DFT results

| Compound | Symmetry | Case | Functional | Remark | Result |
|---|---|---|---|---|---|
| rutile stannic oxide | - | substitutional lanthanum impurity at the tin site, charge -1 | PBEsol | - | shortest La–O distance around La (×2) 2.27 angstrom; La–O stretching force constant for the 2 nearest O neighbors 7.0 eV/Å²; lanthanum–oxygen separation for the 3rd to 4th closest neighbouring oxygen atoms 2.27 angstrom; k_stretch(La–O) for the 3rd–4th nearest O 7.6 eV/Å²; distance from La to each of its 5th through 6th closest O neighbors 2.37 angstrom; bond-stretching force constant k between La and its 5th through 6th closest O atoms 4.5 eV/Å² |
| the reaction TiI4* → TiI3* + I* on Si-terminated C54-TiSi2(111) precovered with 8.8 CH3 per nm² | - | 1.36 nm² cell | harmonic transition-state theory on r2SCAN+rVV10//rev-vdW-DF2 | the same calculation in rev-vdW-DF2 missed its lab check on clean surfaces' barriers; the surface itself rearranges; the layer rearranges into a higher form than its reference, and a lower one may exist; may include a further rebuilding of the surface; may be too fast, as any rise to the separated fragments isn't counted | log10 k_f(200 °C) in s⁻¹ -0.7; log10 k_f(300 °C) in s⁻¹ 1.5; log10 k_f(400 °C) in s⁻¹ 3.1; log10 γ (reaction probability per gas-phase collision with the surface, no blocking by the layer, 300 °C) -10.0 |
| amorphous 10:1:1 indium-gallium-zinc oxide | - | O atom (of a hydroxyl; neighbours In at 2.16 Å (which has 6 O), In at 2.22 Å (5 O), In at 2.46 Å (6 O); H at 0.970 Å; 0.97 Å from the defect) at interstitial H (charge +1; as a hydroxyl; nearest metals In at 2.5 Å, In at 2.6 Å, In at 2.6 Å, In at 2.8 Å and In at 3.1 Å) | r2SCAN with half a core hole | such values missed their lab check; a learned potential made the glass; includes a lasting rearrangement of the glass | O K-edge absorption onset shift relative to the same atom without the defect 1.82 eV; O K-edge XAS spectral centroid relative to that of the same atom in the absence of the defect 1.21 eV |
| reaction Rh(EtCp)(cod)* → Rh(cyclo[C(CHCH3)CHCHCHCH])(cod)* + H* on Rh(111) precovered with 5.7 CO per nm² | - | 1.57 nm² cell, cod: 1,5-cyclooctadiene | optB88-vdW//rev-vdW-DF2 | the same calculation in rev-vdW-DF2 missed its lab check on clean surfaces' barriers | intrinsic activation energy of the surface step, from the adsorbed reactant 0.45 eV; ΔE_a,app (covered − clean), with gas-phase reference states -1.13 eV |
| amorphous SiO2 with 1.4 × 10¹⁴ free OH groups/cm² | - | etch step (*O)SiF3 + HF(g) + H2O(g) → *OH + H2O(g) + SiF4(g) (HF breaking the last Si-O back bond, with H2O as the proton's relay; once the site has reacted with 2 HF), at the Si that starts bonded to F at 1.56, F at 1.57, F at 1.58 and O at 1.59 Å, whose 1.59 Å bond breaks, 1.45 nm² cell | HSE06-D3(BJ)//r2SCAN+rVV10 with a ωB97M-V cluster correction | not checked against measurements; one patch of a glass that a learned potential made; one site of one small amorphous model; the surface is metastable, as it has a lower form | coadsorption energy E_coads of both reactant molecules (negative = bound) -2.01 eV |
| GaN(10-10) passivated with one NH2 group on every outermost Ga and one H atom on every outermost N | - | band of the antisymmetric N-H stretch of hydrogen-bonded NH2 bonded to Ga (one mode per cell) at the reacting site after the step N-H* + SiMe3(NMe2) → N-SiMe3* + HNMe2, 1.0 nm² cell | r2SCAN+rVV10 | the product may have lower forms; rough for a hydrogen-bonded group | Morse-corrected vibrational frequency 3392 1/cm |
| 4H-silicon carbide | P6_3mc | complex of a substitutional aluminum impurity at the silicon site and a substitutional boron impurity at the silicon site, 4H polytype, charge -1, spin 1/2, on the hexagonal site of Si and the quasi-cubic site of Si, about Cs symmetry, nucleus: Al with 4 C at 1.97 to 2.02 Å, part of the defect, 3.13 Å from the atom with the most spin | DD-PBE0 on HSE06 geometries | - | ²⁷Al C_Q -3.30 MHz; site spin magnetisation (Voronoi-cell integration) 0.007 electrons |
| Ru-decorated Σ7(321)/[-111] STGB in bcc-Mo | - | 1.08 solute atoms per nm² | r2SCAN | this method missed its lab check | minimum segregation energy over all sites, relative to the most stable bulk Mo site (negative if bound) -0.98 eV |